First-principles data

gaseous LaCl3(NMe3), name: trichloro(trimethylamine)lanthanum by G0W0@ωB97X-D3(BJ)//ωB97X-D3(BJ) (remark: not checked against measurements) => negative of the energy of occupied level 1 relative to vacuum, counted from the highest, degenerate levels grouped 10.8 eV, negative of the energy of occupied level 2 relative to vacuum, counted from the highest, degenerate levels grouped 10.9 eV, negative of the energy of occupied level 3 relative to vacuum, counted from the highest, degenerate levels grouped 11.2 eV, negative of the energy of occupied level 4 relative to vacuum, counted from the highest, degenerate levels grouped 11.2 eV, negative of the energy of occupied level 5 relative to vacuum, counted from the highest, degenerate levels grouped 11.6 eV, negative of the energy of occupied level 6 relative to vacuum, counted from the highest, degenerate levels grouped 11.8 eV
gaseous InCl3(PH3), name: trichloro(phosphine)indium by G0W0@ωB97X-D3(BJ)//ωB97X-D3(BJ) => negative of the energy of occupied level 1 relative to vacuum, counted from the highest, degenerate levels grouped 11.3 eV
gaseous CCl, name: chloromethylidyne radical by G0W0@ωB97X-D3(BJ)//ωB97X-D3(BJ) (remark: not checked against measurements) => negative of the energy of occupied level 1 relative to vacuum, counted from the highest, degenerate levels grouped 9.2 eV, negative of the energy of occupied level 2 relative to vacuum, counted from the highest, degenerate levels grouped 12.3 eV, negative of the energy of occupied level 3 relative to vacuum, counted from the highest, degenerate levels grouped 13.2 eV, negative of the energy of occupied level 4 relative to vacuum, counted from the highest, degenerate levels grouped 13.9 eV, negative of the energy of occupied level 5 relative to vacuum, counted from the highest, degenerate levels grouped 14.4 eV, negative of the energy of occupied level 6 relative to vacuum, counted from the highest, degenerate levels grouped 14.8 eV
gaseous CHFBr, name: bromofluoromethyl radical by G0W0@ωB97X-D3(BJ)//ωB97X-D3(BJ) (remark: not checked against measurements) => negative of the energy of occupied level 1 relative to vacuum, counted from the highest, degenerate levels grouped 9.2 eV, negative of the energy of occupied level 2 relative to vacuum, counted from the highest, degenerate levels grouped 11.6 eV, negative of the energy of occupied level 3 relative to vacuum, counted from the highest, degenerate levels grouped 12.4 eV, negative of the energy of occupied level 4 relative to vacuum, counted from the highest, degenerate levels grouped 13.7 eV, negative of the energy of occupied level 5 relative to vacuum, counted from the highest, degenerate levels grouped 14.0 eV, negative of the energy of occupied level 6 relative to vacuum, counted from the highest, degenerate levels grouped 16.5 eV
gaseous WF(OH), name: fluoro(hydroxo)tungsten by G0W0@ωB97X-D3(BJ)//ωB97X-D3(BJ) (remark: not checked against measurements; a ground state's spin is unsure) => negative of the energy of occupied level 1 relative to vacuum, counted from the highest, degenerate levels grouped 7.2 eV, negative of the energy of occupied level 2 relative to vacuum, counted from the highest, degenerate levels grouped 8.8 eV, negative of the energy of occupied level 3 relative to vacuum, counted from the highest, degenerate levels grouped 8.9 eV, negative of the energy of occupied level 4 relative to vacuum, counted from the highest, degenerate levels grouped 13.8 eV, negative of the energy of occupied level 5 relative to vacuum, counted from the highest, degenerate levels grouped 15.5 eV, negative of the energy of occupied level 6 relative to vacuum, counted from the highest, degenerate levels grouped 15.8 eV
gaseous GeMe3Cl, name: chlorotrimethylgermane by G0W0@ωB97X-D3(BJ)//ωB97X-D3(BJ) => negative of the energy of occupied level 1 relative to vacuum, counted from the highest, degenerate levels grouped 10.6 eV, negative of the energy of occupied level 2 relative to vacuum, counted from the highest, degenerate levels grouped 11.9 eV, negative of the energy of occupied level 3 relative to vacuum, counted from the highest, degenerate levels grouped 14.3 eV, negative of the energy of occupied level 4 relative to vacuum, counted from the highest, degenerate levels grouped 14.8 eV, negative of the energy of occupied level 5 relative to vacuum, counted from the highest, degenerate levels grouped 16.6 eV
gaseous TaH5, name: tantalum pentahydride by G0W0@ωB97X-D3(BJ)//ωB97X-D3(BJ) (remark: not checked against measurements) => negative of the energy of occupied level 1 relative to vacuum, counted from the highest, degenerate levels grouped 11.3 eV, negative of the energy of occupied level 2 relative to vacuum, counted from the highest, degenerate levels grouped 11.6 eV, negative of the energy of occupied level 3 relative to vacuum, counted from the highest, degenerate levels grouped 11.9 eV, negative of the energy of occupied level 4 relative to vacuum, counted from the highest, degenerate levels grouped 13.8 eV
gaseous WF2Cl4, name: tetrachlorodifluorotungsten by G0W0@ωB97X-D3(BJ)//ωB97X-D3(BJ) (remark: not checked against measurements) => negative of the energy of occupied level 1 relative to vacuum, counted from the highest, degenerate levels grouped 11.4 eV, negative of the energy of occupied level 2 relative to vacuum, counted from the highest, degenerate levels grouped 12.1 eV, negative of the energy of occupied level 3 relative to vacuum, counted from the highest, degenerate levels grouped 12.5 eV, negative of the energy of occupied level 4 relative to vacuum, counted from the highest, degenerate levels grouped 12.8 eV, negative of the energy of occupied level 5 relative to vacuum, counted from the highest, degenerate levels grouped 13.4 eV, negative of the energy of occupied level 6 relative to vacuum, counted from the highest, degenerate levels grouped 14.8 eV
gaseous Ru(CO)4(PF3), name: tetracarbonyl(trifluorophosphine)ruthenium by G0W0@ωB97X-D3(BJ)//ωB97X-D3(BJ) (remark: not checked against measurements) => negative of the energy of occupied level 1 relative to vacuum, counted from the highest, degenerate levels grouped 8.4 eV, negative of the energy of occupied level 2 relative to vacuum, counted from the highest, degenerate levels grouped 8.9 eV, negative of the energy of occupied level 3 relative to vacuum, counted from the highest, degenerate levels grouped 10.6 eV, negative of the energy of occupied level 4 relative to vacuum, counted from the highest, degenerate levels grouped 13.5 eV, negative of the energy of occupied level 5 relative to vacuum, counted from the highest, degenerate levels grouped 14.8 eV, negative of the energy of occupied level 6 relative to vacuum, counted from the highest, degenerate levels grouped 15.7 eV
gaseous V(OiPr)3, name: triisopropoxovanadium by G0W0@ωB97X-D3(BJ)//ωB97X-D3(BJ) (remark: not checked against measurements) => negative of the energy of occupied level 1 relative to vacuum, counted from the highest, degenerate levels grouped 7.6 eV, negative of the energy of occupied level 2 relative to vacuum, counted from the highest, degenerate levels grouped 8.1 eV, negative of the energy of occupied level 3 relative to vacuum, counted from the highest, degenerate levels grouped 9.5 eV, negative of the energy of occupied level 4 relative to vacuum, counted from the highest, degenerate levels grouped 10.1 eV, negative of the energy of occupied level 5 relative to vacuum, counted from the highest, degenerate levels grouped 10.4 eV, negative of the energy of occupied level 6 relative to vacuum, counted from the highest, degenerate levels grouped 10.6 eV
gaseous HfF3, name: hafnium trifluoride by G0W0@ωB97X-D3(BJ)//ωB97X-D3(BJ) (remark: not checked against measurements) => negative of the energy of occupied level 1 relative to vacuum, counted from the highest, degenerate levels grouped 8.2 eV, negative of the energy of occupied level 2 relative to vacuum, counted from the highest, degenerate levels grouped 15.1 eV, negative of the energy of occupied level 3 relative to vacuum, counted from the highest, degenerate levels grouped 15.5 eV, negative of the energy of occupied level 4 relative to vacuum, counted from the highest, degenerate levels grouped 16.3 eV, negative of the energy of occupied level 5 relative to vacuum, counted from the highest, degenerate levels grouped 35.5 eV, negative of the energy of occupied level 6 relative to vacuum, counted from the highest, degenerate levels grouped 36.3 eV